Simulation summary

PET-OMAD-S (machine-learned potential) predicts that Ba2CaB2S6 (C2/m) has a formation energy of -1.42 eV per atom.